Computed values

Compound & Symmetry & Case & Functional & Remark & Result & measured \\
\hline
ZnO & - & - & HSEsol & - & calculated widest gap near the Fermi level 2.424 eV; calculated gap between filled and empty levels 2.424 eV & band gap 3.44 eV \\
Nb2Ni3 & C2/m & - & TM & - & density of states within about 0.4 eV of the Fermi level 1.014 states/eV per atom & - \\
Mg3Y4Sn & R-3m & Pb substituting for Mg (next to 3 Mg, 3 Sn and 8 Y), 1 in 12 & DFT-LDA & - & density of states within about 0.4 eV of the Fermi level 0.795 states/eV per atom & - \\
CdZnO2 & Cm & In substituting for Cd (site 4 of 4), 1 in 8 & SG4 & - & substitution energy -1.0 eV & - \\
Ca3Cu2Zn2Sb4 & P-3m1 & - & DFT (PBEsol) & doubtful: the average over energy may be far from the value at the Fermi level itself, and can even change the other way & density of states within about 0.4 eV of the Fermi level 0.143 states/eV per atom & - \\
Mg4NiAu2 & R-3m & (10-10) surface, 3.9 Å film & PET-OMat-S (machine-learned potential) & - & surface energy 1.0 J/m2 & - \\
TiCoAl4 & - & (010)-oriented slab, about 10 Å thick (on the ordered crystal's own axes), with Ge for the outermost Al & DFT (PBEsol) & - & mean distance to the nearest neighbour 2.512 Å; height between the outermost atoms 8.253 Å; distance from a replaced site to the nearest atom of the rest of the film 2.395 Å & - \\
Au7GaSn2Sb2 & I4/mmm & - & BEEF-vdW & - & density of states within about 0.4 eV of the Fermi level 0.445 states/eV per atom & - \\
Ba2LaFeO6 & Fm-3m & neutral O interstitial, 30-atom cell, from the pure elements & r2SCAN meta-GGA & not the ground state & formation energy 1.1 eV & - \\
TaMn2Cr3 & Amm2 & - & DFT (PBEsol) & - & density of states within about 0.4 eV of the Fermi level 1.102 states/eV per atom; energy of mixing from TaCr5 and TaMn5 in the Cmmm structure -37.93 meV/atom & - \\
(100) BeHgS2 surface & Pmn21 & 3.7 Å film & HSE06 hybrid DFT & - & mean distance to the nearest neighbour 2.128 Å; distance between the film's outermost nuclei 2.323 Å; shortest distance between two atoms 2.009 Å & - \\
SbVO4 & I41md & neutral Sb vacancy, 24-atom cell & PBEsol+U & - & net spin moment of the cell 3 μB; largest spin moment on one atom 1.097 μB & - \\
LuGaC & P21/m & - & PET-MAD-S 1.6 (machine-learned potential) & - & volume 15 Å³/atom & - \\
AuCu2In4 & - & (100)-oriented slab, about 11 Å thick (on the ordered crystal's own axes), with Cd for the outermost In & HSE06 hybrid DFT & - & density of states within about 0.2 eV of the Fermi level 0.348 states/eV per atom & - \\
PdTa2Te6 & C2/m & neutral Ta vacancy, 27-atom cell & optB88-vdW & - & density of states within about 0.4 eV of the Fermi level 0.434 states/eV per atom & - \\
CsVSe3 & C2221 & neutral Cs vacancy, 40-atom cell & r2SCAN meta-GGA & - & mean outward shift of the defect site's first shell of neighbours -0.001 Å; largest shift of a host atom 0.055 Å & - \\